Task: estimate the B3LYP-D4/C-PCM with no outer waters result for aqueous [Cu(C5H7O2)(OH)]⁻ (T-shaped, singlet, ligand bound by 2 carbonyl O; ligand, in any protonation state: acetylacetonate).
Answer: shortest bond length from Cu to the ligand's carbonyl O 1.915 Å, longest bond length from Cu to the ligand's carbonyl O 2.292 Å and bond length from Cu to hydroxide 1.881 Å